Calculated properties

crystal, space group, theory, net magnetic moment μ [Bohr magnetons per atom]
Mg7Si3O13, #218, r2SCAN+rVV10, 0.00